DFT results

Within LDA, hexagonal Sc₅Si₃ (P6₃/mcm) is found to have a density of states within about 0.4 eV of the Fermi energy of 0.735 states/eV per atom.

monoclinic Ca₃Pd₂Au₇ (C2/m) was studied in r²SCAN+SOC, where its density of states within about 0.4 eV of the Fermi energy equals 0.363 states/eV per atom.

The Nᵢ[0] defect in hexagonal CaPt₃B (P6̄m2) (30 atoms/cell) was studied in rev-vdW-DF2, where its density of states within about 0.4 eV of the Fermi energy equals 0.309 states/eV per atom.

The V_Si[0] defect in tetragonal Zr₄GaSi (I422) (24 atoms/cell) was studied in HSE06, where its density of states within about 0.4 eV of the Fermi energy equals 0.610 states/eV per atom.

The Sr_Pt[0] defect in cubic SrCa₃Pt (Pm3̄m) (40 atoms/cell) was studied in HSE12, where its density of states within about 0.4 eV of the Fermi energy equals 0.547 states/eV per atom.

The V_Ir[0] defect in tetragonal TiMo₅Ir₂ (P4̄m2) (32 atoms/cell) was studied in SCAN+rVV10, where its density of states within about 0.4 eV of the Fermi energy equals 0.909 states/eV per atom.

Within LDA, the S_C defect (site 3 of 3) in rhombohedral TaNb₅C₆ (R32) (1-in-12 replacement) is found to have a density of states within about 0.4 eV of the Fermi energy of 0.474 states/eV per atom.

Within r²SCAN, the V_Ge[0] defect (site 4 of 5) in monoclinic Sn₄SiGe₅ (Cm) (30 atoms/cell) is found to have a density of states within about 0.4 eV of the Fermi energy of 0.183 states/eV per atom.

The Pt_Pd[0] defect in tetragonal VCoPtPd (I4̄m2) (32 atoms/cell) was studied in PBEsol (remark: doubtful), where its density of states within about 0.4 eV of the Fermi energy equals 1.045 states/eV per atom, its spin polarization P close to the Fermi level equals -36.45 %, its cell spin magnetic moment equals 4.437 Bohr magnetons and its maximum site-projected spin moment equals 1.068 Bohr magnetons.

The v_Ta[0] defect (site 4 of 5) in trigonal Ta₅VCN₅ (P3m1) (48 atoms/cell) was studied in r²SCAN+rVV10, where its density of states within about 0.4 eV of the Fermi energy equals 0.241 states/eV per atom.

TiNbMo2N4 (P-6m2) was studied in HSE03, where its density of states within about 0.4 eV of the Fermi energy equals 0.318 states/eV per atom.

Within r²SCAN+rVV10, the Al_Ni defect in monoclinic CaNi₄Ga₈ (C2/m) (1-in-8 replacement) is found to have a density of states within about 0.4 eV of the Fermi energy of 0.313 states/eV per atom.

Cd substituting for Cu in MgCu2SnTe4 (P-42m) (25% Cd) was studied in r²SCAN+D3(BJ), where its density of states within about 0.4 eV of the Fermi energy equals 0.188 states/eV per atom.

Within HSE06+D3(BJ), P substituting for Se (site 1 of 3) in HfZrSe3Te (P-3m1) (1 in 18) is found to have a density of states within about 0.4 eV of the Fermi energy of 0.123 states/eV per atom.

The Al_Nb[0] defect (next to 4 Nb and 12 V) in trigonal Nb₃V₈Al (P3m1) (36 atoms/cell) was studied in HSE06, where its density of states within about 0.4 eV of the Fermi energy equals 0.833 states/eV per atom.

tetragonal Sr₂Pd₄CuGa₃ (P4̄m2) was studied in LDA, where its density of states within about 0.4 eV of the Fermi energy equals 0.479 states/eV per atom.

The Cuᵢ[0] defect in trigonal BaPtBiO₆ (P312) (27 atoms/cell) was studied in r²SCAN, where its density of states within about 0.4 eV of the Fermi energy equals 0.254 states/eV per atom.

When Fe5Ge3 (B8_2, P63/mmc) is measured, the ordered moment is 2.4 μB (for Fe, 0 K, 2c site). Within TM, cubic Fe₅Ge₃ (Im3̄m) is found to have a density of states within about 0.4 eV of the Fermi energy of 0.609 states/eV per atom, a spin polarization P close to the Fermi level of 52.37 % and a maximum site-projected spin moment of 2.578 Bohr magnetons.

orthorhombic TaV₅W₆ (Immm) was studied in r²SCAN-L, where its density of states within about 0.4 eV of the Fermi energy equals 0.885 states/eV per atom.

Within LDA, Li substituting for Cu in PtCu3 (Pm-3m) (1 in 24) is found to have a density of states within about 0.4 eV of the Fermi energy of 0.474 states/eV per atom.

A neutral Si vacancy (site 1 of 2) in MgRh2Zn3Si2 (P3m1) (32-atom cell) was studied in PBEsol, where its density of states within about 0.4 eV of the Fermi energy equals 0.306 states/eV per atom.

The W_Nb defect in β-Nb₂C (1-in-18 replacement) was studied in r²SCAN, where its density of states within about 0.4 eV of the Fermi energy equals 0.403 states/eV per atom.

The Ge_Si defect (next to 5 Ni and 4 Pt) in tetragonal PtNi₃Si₂ (P4mm) (1-in-8 replacement) was studied in PBEsol, where its density of states within about 0.4 eV of the Fermi energy equals 0.255 states/eV per atom.

The Ni_Co[0] defect (next to 8 Co, 2 Cu and 2 Ni) in rhombohedral Co₄NiCu (R3) (24 atoms/cell) was studied in HISS (remark: doubtful: the cells may be in different spin or electronic states, so their differences needn't come from the stated change), where its density of states within about 0.4 eV of the Fermi energy equals 0.213 states/eV per atom, its spin polarization P close to the Fermi level equals -6.95 %, its cell spin magnetic moment equals 32.88 Bohr magnetons and its maximum site-projected spin moment equals 2.227 Bohr magnetons.